Computed values

Crystal	Space group	System	Theory	Remark	Result
complex of Mo(C2H5)Cl3 with Al(C2H5)2Cl formed when MoCl4 and Al(C2H5)3 exchange ligands in the gas phase	-	spin multiplicity 3	ωB97X-D3(BJ)	-	length of the Mo–Cl bond that is cleaved in the reaction 2.52 Å; Mayer bond order of the reaction's scissile Mo–Cl bond 0.56; length of the Al–C bond that is cleaved in the reaction 4.71 Å; Mayer bond order of the reaction's scissile Al–C bond 0.00; molybdenum–carbon distance for the bond that the reaction forms 2.06 Å; MBO of the Mo–C bond that forms in the reaction 1.08
clean monoclinic ZrO2(-111) slab	-	surface Zr atom (bonded to 6 O, and to Cl of the adsorbate; 1.3 Å below the adsorbate-free surface's top heavy atom; one of 3 alike) beside reacted SOCl2 (split into ClOS (on O and Zr) and Cl (on Zr)), 0.75 nm⁻² coverage	r2SCAN on r2SCAN+rVV10 geometries	other products may be lower	Zr Bader charge (ground state) 2.63 e; Q_Bader of Zr (final state, incl. core-hole charge) 2.66 e; max–min spread in initial-state Zr 3d5/2 chemical shifts among like atoms 0.40 eV
reaction Hf(N(CH3)2)3Cp(NH)* → Hf(HN(CH3)2)(N(CH3)2)2CpN* on Hf/N-terminated HfN(100)	-	-	rev-vdW-DF2	this method missed its lab check	activation barrier relative to the adsorbed reactant 2.80 eV
N/Si(100), coverage 13.5 N nm⁻², adsorbed on the clean p(2×2) buckled-dimer reconstruction	-	1.18 nm² slab cell	RPBE//r2SCAN+rVV10	a rebuilt layer, which a real surface needn't reach; r2SCAN+rVV10 missed its lab check on level shifts	change in the vacuum level from the unmodified surface, with potentials aligned deep in the slab -0.31 eV
a-In-Zn-O (cation ratio In:Zn = 1:3)	-	O atom (bonded to 1 In and 3 Zn; 3.37 Å from the defect) at an O vacancy (charge 0; the missing O was bonded to 1 In and 3 Zn; nearest metals Zn at 1.5 Å, Zn at 1.5 Å, In at 2.1 Å, Zn at 2.5 Å and Zn at 3.0 Å)	r2SCAN	such values missed their lab check; a learned potential made the glass; it may ionize in a larger cell	¹⁷O quadrupole coupling constant (C_Q) -1.38 MHz; quadrupolar asymmetry parameter ηQ 0.89
A-type lanthanum(III) oxide	-	tin-on-lanthanum substitution (Sn_{La}), charge 0, spin 1/2, about C3v symmetry, nucleus: O with 5 La at 2.42 to 2.83 Å, 3.21 Å from the atom with the most spin, mean of 3 alike	PBEsol on HSE06 geometries	this charge is never the stable one	¹⁷O isotropic hyperfine coupling constant -10.6 MHz; axial component of the ¹⁷O hyperfine tensor, (A∥ − A_iso)/2 -4.43 MHz; ¹⁷O quadrupolar coupling constant CQ 0.87 MHz; net spin within the atom's Voronoi cell 0.039 electrons
a-Ga-Zn-O (cation ratio Ga:Zn = 1:2)	-	O atom (bonded to 2 Ga and 1 Zn; 3.09 Å from the defect) at an O vacancy with one H 2.8 Å away (charge -1; as H on metal; the missing O was bonded to 3 Ga; the metals nearest to the vacant site are Ga at 1.5 Å, Ga at 1.6 Å, Ga at 2.5 Å, Zn at 3.3 Å and Zn at 3.7 Å)	r2SCAN	not checked against measurements; a learned potential made the glass; metals trap two of the electrons, and in HSE06 such forms are almost never as stable as charge +1; without the cell's charged background, about 0.2 eV higher per unit of positive charge; with the core hole its sign may differ	initial-state O 1s core-level binding energy shift relative to the O average in the defect-free film 0.03 eV; O 1s binding energy shift in the initial-state approximation, relative to the same atom without the defect 0.00 eV
InP (indium(III) phosphide)	F-43m	Sn_In at the P core of the 90° Shockley partial dislocation, Burgers vector 1/6⟨112⟩, line along ⟨110⟩, glide plane (111), core structure: glide set, with the double-period reconstruction, one defect per 16.7 Å of line	r2SCAN	this method missed its lab check in Si; includes the potential of a charged line, which depends on the cell	dislocation binding energy for a Fermi level 0.49 eV above the valence band maximum, positive if attractive -0.01 eV; dislocation binding energy for a Fermi level 1.03 eV above the valence band maximum, positive if attractive 0.58 eV
single Cu atom adsorbed on Ti(0001) at a biaxial strain of −3%	-	-	transition-state theory on RPBE with PBEsol's prefactor	not checked against measurements; the clean slab's structure differs between functionals; only a scale, as the barrier is under 3 kT	hop frequency per pathway in the easiest direction at 25 °C 1.6e+12 s⁻¹; hop frequency per pathway in the easiest direction at 100 °C 1.6e+12 s⁻¹; hop frequency per pathway in the easiest direction at 250 °C 1.6e+12 s⁻¹; hop frequency per pathway in the easiest direction at 400 °C 1.7e+12 s⁻¹
TaI4–I bond-breaking step TaI5* → TaI4* + I* on Si-terminated TaSi2(10-12) with 3.9 N(CH3)2 nm⁻² preadsorbed	-	slab cell with a surface area of 1.53 nm²	optB88-vdW//rev-vdW-DF2	the same calculation in rev-vdW-DF2 missed its lab check on clean surfaces' barriers; the surface itself rearranges; the clean surface was searched harder than the layer; it binds differently on the clean surface; the clean surface's value is doubtful	change in apparent activation energy relative to the clean surface, both measured from the gas phase 1.88 eV
a-In-Ga-O (cation ratio In:Ga = 3:1)	-	Ga atom (bonded to 4 O; 3.96 Å from the defect) at interstitial H (charge +1; as a hydroxyl; nearest metals In at 2.4 Å, In at 2.6 Å, In at 2.6 Å, In at 2.8 Å and In at 2.9 Å)	r2SCAN	such values missed their lab check; a learned potential made the glass	quadrupole interaction constant C_Q of the ⁷¹Ga nucleus -22.4 MHz; quadrupolar asymmetry parameter ηQ 0.80
third transition state in the aqueous oxidation of the Si-Si bond of SiH2(OH)-SiH3 (a cluster model of silicon) by H2O2 with HCl	-	3 further explicit waters, etchant at 1 mol/L, its parts already together, multistep oxidation; at this point: 2 Si-O bonds form, Si-Si breaks, O-O breaks and H transfer	B3LYP-D4/C-PCM	-	interatomic distance r(Si-Si) for the bond to the departing group 2.460 Å; imaginary frequency magnitude 564 cm^-1; length of the forming Si–O bond 2.885 Å; angle between the forming bond and the leaving-group bond 98 deg
reaction ScCp3(g) + 9/2 SiH2I2(g) → ScSi(s) + 7/2 SiI2(g) + 15/2 C2H2(g) + 9/2 H2(g) + 2 I(g)	-	-	ωB97M-V with measured sublimation enthalpies and rev-vdW-DF2's formation energy of the solid	this method missed its lab check	ΔH(298 K) of reaction 24.08 eV
(111) surface of platinum with 25% of its fcc hollows occupied by oxygen in a 2×2 superstructure	-	surface Pt atom (bonded to 9 Pt, and to N of the adsorbate; 1.1 Å below the adsorbate-free surface's top heavy atom) beside reacted pyridine (split into C5H4N (on O and Pt) and H (on Pt)), 0.94 nm⁻² coverage	RPBE ΔSCF on r2SCAN+rVV10 geometries	its lab check passed, but had no case like this; other products may be lower	Pt 4f7/2 core-level binding energy relative to EF (calibrated against one experimental peak) 71.25 eV; binding energy offset of the platinum 4f7/2 photoemission peak from the substrate's own peak 0.19 eV
zinc-blende CdTe	F-43m	Hf on Cd's site	r2SCAN+rVV10 with HSE06 band edges + a polaron self-interaction correction	such peaks were too low in GaN	PL peak position for radiative hole capture by the +1 charge state 1.02 eV
clean (100)-oriented TiN surface	-	surface Ti atom (bonded to 5 N, and to Si of the adsorbate; level with the adsorbate-free surface's top heavy atom) beside reacted SiMe2Cl2 (split into C2H6ClSi (on Ti) and Cl (on Ti)), 0.86 nm⁻² coverage	RPBE ΔSCF on r2SCAN+rVV10 geometries	its lab check passed, but had no case like this; its calibration, in a metal, may not carry over; other products may be lower	Ti 2p3/2 core-level binding energy relative to EF (calibrated against one experimental peak) 454.74 eV